First-principles data

crystal  case  theory  remark  result
product adduct in the gas-phase ligand-exchange reaction of RhCl₃ with BBr₃ to give RhBrCl₂ and BBr₂Cl  spin-zero state  ωB97X-D3(BJ)  -  Rh–Cl separation for the bond that undergoes scission in the reaction 4.40 Å; bond order (Mayer) of the Rh–Cl bond broken on going from reactants to products 0.00; B–Br separation for the bond that undergoes scission in the reaction 2.11 Å; bond order (Mayer) of the B–Br bond broken on going from reactants to products 0.78; separation of the rhodium and bromine atoms between which the reaction forms a bond 2.36 Å; Mayer bond order of the new Rh–Br bond made by the reaction 0.87
gas-phase reaction between RhCl₃ and SiF₂ yielding the insertion product Rh(SiClF₂)Cl₂  -  ωB97X-D3(BJ)  a ground state's spin is unsure  r(Rh–Cl) of the reacting bond in the first reactant 2.16 Å; Rh-Cl Mayer BO (reacting bond, reactant 1) 1.09; Hirshfeld atomic charge on rhodium in reactant 1 0.47 e